* ordered Sr0.5Ca0.5Bi (P4/mmm, tetragonal): r²SCAN+rVV10 per-atom electron population of the occupied Bi(6s) states 1.9, barycentre of the filled part of the Bi 6s band referenced to the Fermi energy -10.77 eV, per-atom electron population of the occupied Bi(6p) states 4.3, barycentre of the filled part of the Bi 6p band referenced to the Fermi energy -2.26 eV
* YMn6Sn4Ge2 (P6/mmm): r²SCAN per-atom electron population of the occupied Y(4d) states 2.3, barycentre of the filled part of the Y 4d band referenced to the Fermi energy -2.70 eV, per-atom electron population of the occupied Mn(3d) states 5.7, barycentre of the filled part of the Mn 3d band referenced to the Fermi energy -2.71 eV, per-atom electron population of the occupied Sn(5s) states 1.5, barycentre of the filled part of the Sn 5s band referenced to the Fermi energy -7.56 eV
* Bi3AsTe3 (P21/m, monoclinic): r²SCAN+rVV10 per-atom electron population of the occupied As(4p) states 3.7, DOS-weighted average of E − E_VBM over occupied As 4p states -2.59 eV, per-atom electron population of the occupied Te(5s) states 1.9, DOS-weighted average of E − E_VBM over occupied Te 5s states -10.55 eV, per-atom electron population of the occupied Te(5p) states 4.3, DOS-weighted average of E − E_VBM over occupied Te 5p states -2.04 eV
* CuPd3La4 (Pmm2, orthorhombic): r²SCAN per-atom electron population of the occupied Cu(3d) states 9.7, barycentre of the filled part of the Cu 3d band referenced to the Fermi energy -3.21 eV
* Pd5LaAs2 (Immm, orthorhombic): r²SCAN per-atom electron population of the occupied La(5d) states 2.0, barycentre of the filled part of the La 5d band referenced to the Fermi energy -2.80 eV, per-atom electron population of the occupied La(4f) states 0.2, barycentre of the filled part of the La 4f band referenced to the Fermi energy -2.08 eV, per-atom electron population of the occupied Pd(4d) states 9.2, barycentre of the filled part of the Pd 4d band referenced to the Fermi energy -3.09 eV
* Zn15AgPd4 (P4/mmm, tetragonal): r²SCAN per-atom electron population of the occupied Pd(4d) states 9.6, barycentre of the filled part of the Pd 4d band referenced to the Fermi energy -3.63 eV, per-atom electron population of the occupied Ag(4d) states 9.8, barycentre of the filled part of the Ag 4d band referenced to the Fermi energy -5.76 eV, per-atom electron population of the occupied Zn(3d) states 10, barycentre of the filled part of the Zn 3d band referenced to the Fermi energy -7.88 eV
* Pd19Ge12 (C2): r²SCAN per-atom electron population of the occupied Pd(4d) states 9.3, barycentre of the filled part of the Pd 4d band referenced to the Fermi energy -3.54 eV, per-atom electron population of the occupied Ge(4s) states 1.5, barycentre of the filled part of the Ge 4s band referenced to the Fermi energy -9.21 eV, per-atom electron population of the occupied Ge(4p) states 2.7, barycentre of the filled part of the Ge 4p band referenced to the Fermi energy -3.99 eV
* Ga2RhMg (P21/c, monoclinic): r²SCAN per-atom electron population of the occupied Rh(4d) states 8.5, barycentre of the filled part of the Rh 4d band referenced to the Fermi energy -3.01 eV, per-atom electron population of the occupied Ga(4s) states 1.2, barycentre of the filled part of the Ga 4s band referenced to the Fermi energy -6.98 eV, per-atom electron population of the occupied Ga(4p) states 2.4, barycentre of the filled part of the Ga 4p band referenced to the Fermi energy -3.72 eV
* TaLiO3 (R-3c, rhombohedral): r²SCAN per-atom electron population of the occupied Ta(5d) states 2.3, DOS-weighted average of E − E_VBM over occupied Ta 5d states -3.49 eV, per-atom electron population of the occupied O(2p) states 5.0, DOS-weighted average of E − E_VBM over occupied O 2p states -2.01 eV
* Al8Ga2Pd (C2/m, monoclinic): r²SCAN per-atom electron population of the occupied Al(3p) states 2.0, barycentre of the filled part of the Al 3p band referenced to the Fermi energy -4.64 eV
* Ga4Ti2Hf (I4/mmm, tetragonal): r²SCAN per-atom electron population of the occupied Ga(4p) states 2.3, barycentre of the filled part of the Ga 4p band referenced to the Fermi energy -3.33 eV
* Pd2IrSb6 (P-31m, trigonal): r²SCAN per-atom electron population of the occupied Ir(5d) states 8.2, barycentre of the filled part of the Ir 5d band referenced to the Fermi energy -2.92 eV, per-atom electron population of the occupied Pd(4d) states 9.2, barycentre of the filled part of the Pd 4d band referenced to the Fermi energy -4.00 eV, per-atom electron population of the occupied Sb(5s) states 1.7, barycentre of the filled part of the Sb 5s band referenced to the Fermi energy -9.37 eV
* ScPdZnO4 (C2/c, monoclinic): r²SCAN per-atom electron population of the occupied Zn(3d) states 9.9, DOS-weighted average of E − E_VBM over occupied Zn 3d states -5.63 eV, per-atom electron population of the occupied Pd(4d) states 8.2, DOS-weighted average of E − E_VBM over occupied Pd 4d states -3.48 eV, per-atom electron population of the occupied Sc(3d) states 1.2, DOS-weighted average of E − E_VBM over occupied Sc 3d states -4.23 eV
* NiCa (P63/mmc, hexagonal): r²SCAN+rVV10 per-atom electron population of the occupied Ni(3d) states 9.0, barycentre of the filled part of the Ni 3d band referenced to the Fermi energy -1.90 eV
* WAgSbO6 (P-31c, trigonal): r²SCAN per-atom electron population of the occupied Sb(5p) states 1.0, DOS-weighted average of E − E_VBM over occupied Sb 5p states -6.09 eV, per-atom electron population of the occupied O(2p) states 4.9, DOS-weighted average of E − E_VBM over occupied O 2p states -3.90 eV
* AgHf2 (I4/mmm, tetragonal): r²SCAN per-atom electron population of the occupied Hf(5d) states 3.1, barycentre of the filled part of the Hf 5d band referenced to the Fermi energy -1.76 eV, per-atom electron population of the occupied Ag(4d) states 9.7, barycentre of the filled part of the Ag 4d band referenced to the Fermi energy -5.48 eV
* C6H6BrNO2 (P21/c, monoclinic): r²SCAN+rVV10 per-atom electron population of the occupied C(2p) states 2.5, DOS-weighted average of E − E_VBM over occupied C 2p states -5.32 eV, per-atom electron population of the occupied H(1s) states 0.6, DOS-weighted average of E − E_VBM over occupied H 1s states -6.45 eV, per-atom electron population of the occupied O(2p) states 4.6, DOS-weighted average of E − E_VBM over occupied O 2p states -3.94 eV
* GaNiCoNb (F-43m, cubic): r²SCAN per-atom electron population of the occupied Ga(4s) states 1.1, barycentre of the filled part of the Ga 4s band referenced to the Fermi energy -8.13 eV, per-atom electron population of the occupied Ga(4p) states 2.7, barycentre of the filled part of the Ga 4p band referenced to the Fermi energy -4.00 eV
* Fe3RbP3O8F6 (C2/c, monoclinic): r²SCAN+U per-atom electron population of the occupied O(2p) states 5.1, DOS-weighted average of E − E_VBM over occupied O 2p states -4.97 eV, per-atom electron population of the occupied F(2p) states 5.6, DOS-weighted average of E − E_VBM over occupied F 2p states -6.79 eV
* In3Au2AgY2Ba (Amm2, orthorhombic): r²SCAN per-atom electron population of the occupied Ba(5p) states 5.9, barycentre of the filled part of the Ba 5p band referenced to the Fermi energy -13.46 eV, per-atom electron population of the occupied Y(4d) states 2.0, barycentre of the filled part of the Y 4d band referenced to the Fermi energy -2.37 eV, per-atom electron population of the occupied Ag(4d) states 9.7, barycentre of the filled part of the Ag 4d band referenced to the Fermi energy -5.40 eV
* Sr2Ir4Ga3Ge (P-4m2): r²SCAN per-atom electron population of the occupied Ge(4s) states 1.4, barycentre of the filled part of the Ge 4s band referenced to the Fermi energy -9.20 eV, per-atom electron population of the occupied Ge(4p) states 2.7, barycentre of the filled part of the Ge 4p band referenced to the Fermi energy -3.97 eV
* CrMnCuSe4 (Imma, orthorhombic): r²SCAN per-atom electron population of the occupied Cu(3d) states 9.7, barycentre of the filled part of the Cu 3d band referenced to the Fermi energy -2.38 eV, per-atom electron population of the occupied Mn(3d) states 5.3, barycentre of the filled part of the Mn 3d band referenced to the Fermi energy -3.58 eV, per-atom electron population of the occupied Cr(3d) states 4.7, barycentre of the filled part of the Cr 3d band referenced to the Fermi energy -2.36 eV
* Zr5SrN7 (Cmcm, orthorhombic): r²SCAN per-atom electron population of the occupied Zr(4d) states 2.2, barycentre of the filled part of the Zr 4d band referenced to the Fermi energy -4.53 eV, per-atom electron population of the occupied N(2p) states 4.2, barycentre of the filled part of the N 2p band referenced to the Fermi energy -4.12 eV
* Pu2HCl3 (C2/m, monoclinic): r²SCAN+U per-atom electron population of the occupied Pu(6d) states 1.4, barycentre of the filled part of the Pu 6d band referenced to the Fermi energy -4.58 eV, per-atom electron population of the occupied Pu(5f) states 5.6, barycentre of the filled part of the Pu 5f band referenced to the Fermi energy -1.30 eV, per-atom electron population of the occupied H(1s) states 1.1, barycentre of the filled part of the H 1s band referenced to the Fermi energy -4.84 eV